Relaxed structures from a DFT study of HNMe2 adsorbed on hydroxylated tetragonal SrTiO3(001), SrO-ended, with 3.3 OH that bridge two Sr and 3.3 lattice OH per nm²

They can include metastable forms and reference structures, such as a clean host or a free molecule. Learned potentials proposed many of the starting structures, and made any amorphous part.

A slab (C2H23NO64Sr24Ti16), relaxed in r2SCAN+rVV10 with the first 52 atoms held:
130
Lattice="11.0046 0 0 0 11.0046 0 0 0 34" pbc="T T F"
H 7.202 3.811 5.001
H 1.052 4.454 5.002
H 1.699 9.312 5
H 6.559 9.95 5.001
O 7.132 3.881 5.954
O 1.125 4.382 5.954
O 1.627 9.383 5.953
O 6.628 9.88 5.954
H 8.071 2.937 6.75
H 2.567 8.441 6.75
H 5.689 10.823 6.749
H 0.185 5.322 6.752
O 5.189 0.32 7.47
O 8.568 2.433 7.471
O 10.689 5.822 7.472
O 3.065 7.939 7.47
Sr 2.659 0.046 7.571
O 10.838 0.168 7.592
O 2.918 2.586 7.591
Sr 0.096 2.71 7.569
Sr 5.461 2.849 7.569
Sr 2.797 5.41 7.571
Sr 8.16 5.549 7.572
O 5.336 5.67 7.591
O 8.421 8.091 7.593
Sr 5.598 8.211 7.57
Sr 10.963 8.352 7.569
Sr 8.299 10.91 7.571
O 6.912 4.096 9.231
O 1.341 4.164 9.23
O 1.41 9.598 9.231
O 6.843 9.667 9.232
Ti 10.989 0.018 9.427
O 6.875 1.38 9.446
Ti 2.769 2.735 9.428
O 9.629 4.127 9.438
Ti 5.487 5.519 9.428
O 1.373 6.882 9.445
Ti 8.273 8.237 9.431
O 4.128 9.629 9.438
Ti 5.491 0.014 9.511
O 1.373 1.379 9.488
Ti 8.268 2.739 9.513
O 4.128 4.127 9.488
Ti 10.993 5.516 9.513
O 6.875 6.882 9.488
Ti 2.765 8.243 9.513
O 9.63 9.63 9.49
O 4.135 1.363 9.721
O 9.615 1.387 9.721
O 4.112 6.889 9.72
O 9.636 6.866 9.723
Sr 2.704 0.041 11.431
Sr 0.051 2.721 11.435
Sr 5.467 2.804 11.433
O 2.596 2.91 11.43
O 8.113 2.905 11.433
O 0.139 5.343 11.43
O 5.653 5.336 11.422
Sr 2.784 5.457 11.43
Sr 8.201 5.537 11.426
Sr 5.552 8.219 11.428
Sr 10.971 8.305 11.441
O 2.606 8.421 11.433
O 8.098 8.424 11.43
O 0.153 10.84 11.438
O 5.647 10.852 11.434
Sr 8.295 10.955 11.434
O 4.118 6.894 13.14
O 9.629 6.862 13.13
O 4.142 1.367 13.161
O 9.62 1.382 13.151
Ti 5.505 0.015 13.344
Ti 8.275 2.748 13.349
O 6.867 6.87 13.332
Ti 11 0.02 13.435
O 1.384 1.375 13.358
O 6.883 1.37 13.418
Ti 2.768 2.747 13.43
O 4.12 4.131 13.363
O 9.625 4.126 13.448
Ti 5.481 5.528 13.422
Ti 11 5.542 13.355
O 1.385 6.865 13.382
Ti 2.757 8.249 13.358
Ti 8.272 8.228 13.432
O 4.122 9.634 13.445
O 9.625 9.625 13.416
O 6.907 4.083 13.621
O 1.333 4.16 13.633
O 6.841 9.664 13.631
O 1.403 9.585 13.651
Sr 2.684 0.075 15.272
O 10.875 0.191 15.272
O 2.917 2.604 15.273
Sr 0.096 2.713 15.293
Sr 5.464 2.855 15.287
Sr 2.788 5.401 15.294
Sr 8.157 5.529 15.273
O 5.34 5.662 15.264
O 8.333 8.033 15.259
Sr 5.596 8.195 15.278
Sr 8.322 10.914 15.284
O 5.22 0.319 15.413
O 8.564 2.424 15.404
O 10.697 5.873 15.389
O 3.051 7.911 15.388
Sr 10.92 8.451 15.43
H 8.07 2.927 16.126
H 0.173 5.357 16.109
H 2.598 8.463 16.101
H 5.723 10.798 16.096
O 7.132 3.88 16.921
O 1.099 4.39 16.916
O 1.764 9.461 16.955
O 6.666 9.821 16.981
H 8.458 9.25 17.509
N 9.472 9.288 17.672
H 9.558 7.198 17.773
H 7.192 3.821 17.875
H 1.035 4.453 17.87
H 1.955 9.328 17.884
H 6.374 10.063 17.863
H 9.375 0.36 17.979
H 10.97 8.037 18.445
C 9.879 8.068 18.354
C 9.816 10.476 18.44
H 10.899 10.61 18.428
H 9.458 7.974 19.367
H 9.466 10.431 19.483

A slab (C2H23NO64Sr24Ti16), relaxed in r2SCAN+rVV10 with the first 52 atoms held:
130
Lattice="11.0046 0 0 0 11.0046 0 0 0 34" pbc="T T F"
H 7.202 3.811 5.001
H 1.052 4.454 5.002
H 1.699 9.312 5
H 6.559 9.95 5.001
O 7.132 3.881 5.954
O 1.125 4.382 5.954
O 1.627 9.383 5.953
O 6.628 9.88 5.954
H 8.071 2.937 6.75
H 2.567 8.441 6.75
H 5.689 10.823 6.749
H 0.185 5.322 6.752
O 5.189 0.32 7.47
O 8.568 2.433 7.471
O 10.689 5.822 7.472
O 3.065 7.939 7.47
Sr 2.659 0.046 7.571
O 10.838 0.168 7.592
O 2.918 2.586 7.591
Sr 0.096 2.71 7.569
Sr 5.461 2.849 7.569
Sr 2.797 5.41 7.571
Sr 8.16 5.549 7.572
O 5.336 5.67 7.591
O 8.421 8.091 7.593
Sr 5.598 8.211 7.57
Sr 10.963 8.352 7.569
Sr 8.299 10.91 7.571
O 6.912 4.096 9.231
O 1.341 4.164 9.23
O 1.41 9.598 9.231
O 6.843 9.667 9.232
Ti 10.989 0.018 9.427
O 6.875 1.38 9.446
Ti 2.769 2.735 9.428
O 9.629 4.127 9.438
Ti 5.487 5.519 9.428
O 1.373 6.882 9.445
Ti 8.273 8.237 9.431
O 4.128 9.629 9.438
Ti 5.491 0.014 9.511
O 1.373 1.379 9.488
Ti 8.268 2.739 9.513
O 4.128 4.127 9.488
Ti 10.993 5.516 9.513
O 6.875 6.882 9.488
Ti 2.765 8.243 9.513
O 9.63 9.63 9.49
O 4.135 1.363 9.721
O 9.615 1.387 9.721
O 4.112 6.889 9.72
O 9.636 6.866 9.723
Sr 2.705 0.037 11.434
Sr 0.058 2.717 11.436
Sr 5.46 2.8 11.434
O 2.606 2.91 11.435
O 8.074 2.882 11.438
O 5.658 5.347 11.434
O 0.154 5.365 11.431
Sr 2.791 5.45 11.433
Sr 8.202 5.548 11.44
Sr 5.559 8.214 11.43
Sr 10.96 8.303 11.433
O 2.584 8.395 11.423
O 8.107 8.403 11.433
O 0.159 10.857 11.427
O 5.666 10.882 11.434
Sr 8.292 10.951 11.427
O 9.589 1.366 13.148
O 4.135 1.351 13.165
O 4.105 6.881 13.153
O 9.625 6.867 13.184
Ti 2.759 8.248 13.333
Ti 5.508 0.007 13.352
Ti 10.999 0.022 13.422
O 1.369 1.393 13.355
Ti 2.781 2.725 13.444
Ti 8.289 2.774 13.356
O 4.136 4.114 13.384
O 9.636 4.121 13.354
Ti 5.49 5.506 13.444
Ti 11 5.525 13.352
O 1.355 6.885 13.418
O 6.878 6.883 13.379
Ti 8.264 8.254 13.445
O 4.125 9.611 13.364
O 9.658 9.614 13.367
O 6.846 1.382 13.538
O 6.913 4.097 13.645
O 1.349 4.172 13.646
O 1.414 9.605 13.617
O 6.868 9.672 13.57
Sr 5.521 8.239 15.21
Sr 2.631 0.015 15.309
Sr 8.366 0.009 15.259
O 10.882 0.189 15.262
O 2.925 2.559 15.285
Sr 0.14 2.731 15.323
Sr 5.485 2.775 15.32
Sr 2.819 5.415 15.296
Sr 8.119 5.57 15.33
O 5.339 5.671 15.274
O 8.364 8.175 15.309
Sr 10.947 8.345 15.28
O 5.136 0.023 15.418
O 8.643 2.549 15.374
O 10.656 5.798 15.397
O 3.025 7.95 15.377
H 8.093 2.968 16.107
H 0.18 5.333 16.118
H 2.533 8.432 16.116
H 5.771 0.132 16.192
O 7.104 3.882 16.924
O 1.166 4.423 16.922
O 1.583 9.352 16.925
O 6.976 0.279 17.201
H 7.889 7.698 17.75
N 6.013 8.598 17.805
H 6.451 9.531 17.778
H 7.212 3.743 17.866
H 1.096 4.489 17.875
H 1.634 9.267 17.878
H 6.936 0.862 17.961
H 6.554 6.599 18.169
H 4.151 9.457 18.22
C 6.957 7.609 18.313
H 4.245 7.719 18.52
C 4.795 8.662 18.6
H 7.177 7.735 19.384
H 4.989 8.848 19.668

A slab (C2H23NO64Sr24Ti16), relaxed in r2SCAN+rVV10 with the first 52 atoms held:
130
Lattice="11.0046 0 0 0 11.0046 0 0 0 34" pbc="T T F"
H 7.202 3.811 5.001
H 1.052 4.454 5.002
H 1.699 9.312 5
H 6.559 9.95 5.001
O 7.132 3.881 5.954
O 1.125 4.382 5.954
O 1.627 9.383 5.953
O 6.628 9.88 5.954
H 8.071 2.937 6.75
H 2.567 8.441 6.75
H 5.689 10.823 6.749
H 0.185 5.322 6.752
O 5.189 0.32 7.47
O 8.568 2.433 7.471
O 10.689 5.822 7.472
O 3.065 7.939 7.47
Sr 2.659 0.046 7.571
O 10.838 0.168 7.592
O 2.918 2.586 7.591
Sr 0.096 2.71 7.569
Sr 5.461 2.849 7.569
Sr 2.797 5.41 7.571
Sr 8.16 5.549 7.572
O 5.336 5.67 7.591
O 8.421 8.091 7.593
Sr 5.598 8.211 7.57
Sr 10.963 8.352 7.569
Sr 8.299 10.91 7.571
O 6.912 4.096 9.231
O 1.341 4.164 9.23
O 1.41 9.598 9.231
O 6.843 9.667 9.232
Ti 10.989 0.018 9.427
O 6.875 1.38 9.446
Ti 2.769 2.735 9.428
O 9.629 4.127 9.438
Ti 5.487 5.519 9.428
O 1.373 6.882 9.445
Ti 8.273 8.237 9.431
O 4.128 9.629 9.438
Ti 5.491 0.014 9.511
O 1.373 1.379 9.488
Ti 8.268 2.739 9.513
O 4.128 4.127 9.488
Ti 10.993 5.516 9.513
O 6.875 6.882 9.488
Ti 2.765 8.243 9.513
O 9.63 9.63 9.49
O 4.135 1.363 9.721
O 9.615 1.387 9.721
O 4.112 6.889 9.72
O 9.636 6.866 9.723
Sr 2.699 0.037 11.434
Sr 0.049 2.716 11.432
Sr 5.467 2.804 11.432
O 2.593 2.91 11.432
O 8.102 2.905 11.43
O 5.66 5.349 11.431
O 0.149 5.35 11.429
Sr 2.786 5.455 11.432
Sr 8.201 5.539 11.433
Sr 5.554 8.216 11.43
Sr 10.97 8.306 11.432
O 2.604 8.412 11.43
O 8.097 8.412 11.435
O 0.156 10.849 11.432
O 5.65 10.855 11.433
Sr 8.291 10.953 11.432
O 9.616 1.387 13.142
O 4.118 6.894 13.141
O 9.639 6.87 13.137
O 4.137 1.368 13.151
Ti 5.49 0.01 13.347
Ti 8.267 2.741 13.35
Ti 2.759 8.239 13.35
Ti 10.989 0.018 13.437
O 1.372 1.382 13.372
O 6.88 1.376 13.426
Ti 2.762 2.741 13.43
O 4.122 4.133 13.371
O 9.626 4.132 13.416
Ti 5.486 5.52 13.437
Ti 10.987 5.518 13.351
O 1.373 6.883 13.41
O 6.882 6.878 13.377
Ti 8.274 8.234 13.436
O 4.128 9.631 13.431
O 9.631 9.627 13.376
O 6.907 4.091 13.629
O 1.338 4.166 13.631
O 1.413 9.602 13.63
O 6.847 9.663 13.624
Sr 2.67 0.061 15.287
O 10.835 0.163 15.275
O 2.907 2.599 15.272
Sr 0.1 2.709 15.301
Sr 5.443 2.835 15.286
Sr 2.793 5.402 15.302
Sr 8.149 5.526 15.307
O 5.34 5.673 15.274
O 8.426 8.083 15.284
Sr 5.577 8.219 15.274
Sr 10.982 8.361 15.307
Sr 8.287 10.93 15.276
O 5.194 0.313 15.398
O 8.584 2.454 15.385
O 10.686 5.828 15.385
O 3.048 7.923 15.385
H 8.051 2.925 16.107
H 0.176 5.328 16.111
H 2.579 8.457 16.107
H 5.68 10.829 16.133
O 7.084 3.813 16.903
O 1.108 4.391 16.917
O 1.692 9.425 16.904
O 6.646 9.86 16.869
H 8.311 8.194 17.333
H 6.77 9.735 17.813
H 7.187 3.74 17.853
H 1.028 4.471 17.869
H 1.764 9.323 17.854
H 8.971 5.872 18.009
H 10.636 7.545 18.013
H 7.247 6.316 18.185
H 10.183 9.267 18.187
N 8.55 7.955 18.298
C 8.26 6.555 18.52
C 9.948 8.253 18.522
H 8.32 6.312 19.585
H 10.188 8.194 19.588
